DFT results

We ran PBE on CsCl-type AlRu and found that its density of states within about 0.2 eV of the Fermi level is 0.782 states/eV per atom and its mean Fermi velocity is 5.630 10⁵ m/s.

We ran PBEsol on NaAs [P4/mmm] and found that its density of states within about 0.2 eV of the Fermi level is 0.331 states/eV per atom and its mean Fermi velocity is 10.26 10⁵ m/s.

When CoCu2Al2 [R3m, #160] is calculated with PBE, the density of states within about 0.2 eV of the Fermi level is 0.660 states/eV per atom, the spin polarisation near the Fermi level is -38.30 % and the largest spin moment on one atom is 1.019 μB.

We ran TPSS on Hf4ZrC2N3 [Imm2, #44] (under biaxial strain of +1% in the (001) plane) and found that its density of states within about 0.2 eV of the Fermi level is 0.267 states/eV per atom.